Computed values

Crystal & Space group & Theory & Result \\
\hline
BaCoZn2Ge & P4/mmm & r2SCAN & 11 component of the elastic stiffness tensor in Voigt notation 162 GPa; 12 component of the elastic stiffness tensor in Voigt notation 17.0 GPa; 13 component of the elastic stiffness tensor in Voigt notation 15.8 GPa; 33 component of the elastic stiffness tensor in Voigt notation 180 GPa; 44 component of the elastic stiffness tensor in Voigt notation 23.4 GPa; 66 component of the elastic stiffness tensor in Voigt notation 24.3 GPa \\
RhInGa & Pnma & r2SCAN & 44 component of the elastic stiffness tensor in Voigt notation 79.7 GPa; 55 component of the elastic stiffness tensor in Voigt notation 52.0 GPa; 66 component of the elastic stiffness tensor in Voigt notation 87.8 GPa \\
Cu2FeSiSe4 & I-42m & r2SCAN & 11 component of the elastic stiffness tensor in Voigt notation 96.0 GPa; 12 component of the elastic stiffness tensor in Voigt notation 64.3 GPa; 13 component of the elastic stiffness tensor in Voigt notation 57.7 GPa; 33 component of the elastic stiffness tensor in Voigt notation 93.8 GPa; 44 component of the elastic stiffness tensor in Voigt notation 38.4 GPa; 66 component of the elastic stiffness tensor in Voigt notation 43.1 GPa \\
La2AlGe2 & C2/c & r2SCAN & 44 component of the elastic stiffness tensor in Voigt notation 48.4 GPa; 55 component of the elastic stiffness tensor in Voigt notation 42.3 GPa; 66 component of the elastic stiffness tensor in Voigt notation 37.3 GPa; 15 component of the elastic stiffness tensor in Voigt notation 4.5 GPa; 25 component of the elastic stiffness tensor in Voigt notation -2.1 GPa; 35 component of the elastic stiffness tensor in Voigt notation 3.9 GPa \\
C4H6ON2S2 & P-1 & r2SCAN+rVV10 & 11 component of the elastic stiffness tensor in Voigt notation 22.9 GPa; 12 component of the elastic stiffness tensor in Voigt notation 10.7 GPa; 13 component of the elastic stiffness tensor in Voigt notation 9.1 GPa; 22 component of the elastic stiffness tensor in Voigt notation 13.1 GPa; 23 component of the elastic stiffness tensor in Voigt notation 9.7 GPa; 33 component of the elastic stiffness tensor in Voigt notation 16.7 GPa \\
cristobalite-type BAsO4 & - & r2SCAN & 11 component of the elastic stiffness tensor in Voigt notation 126 GPa; 12 component of the elastic stiffness tensor in Voigt notation -14.6 GPa; 13 component of the elastic stiffness tensor in Voigt notation 50.1 GPa; 33 component of the elastic stiffness tensor in Voigt notation 124 GPa; 44 component of the elastic stiffness tensor in Voigt notation 56.5 GPa; 66 component of the elastic stiffness tensor in Voigt notation 42.1 GPa \\
Cs2Na3TlO4 & P21/c & r2SCAN & 44 component of the elastic stiffness tensor in Voigt notation 17.8 GPa; 55 component of the elastic stiffness tensor in Voigt notation 15.5 GPa; 66 component of the elastic stiffness tensor in Voigt notation 19.4 GPa; 15 component of the elastic stiffness tensor in Voigt notation -0.2 GPa; 25 component of the elastic stiffness tensor in Voigt notation 1.6 GPa; 35 component of the elastic stiffness tensor in Voigt notation -5.6 GPa \\
Y3GeO7 & C2221 & r2SCAN & 44 component of the elastic stiffness tensor in Voigt notation 105 GPa; 55 component of the elastic stiffness tensor in Voigt notation 107 GPa; 66 component of the elastic stiffness tensor in Voigt notation 72.6 GPa \\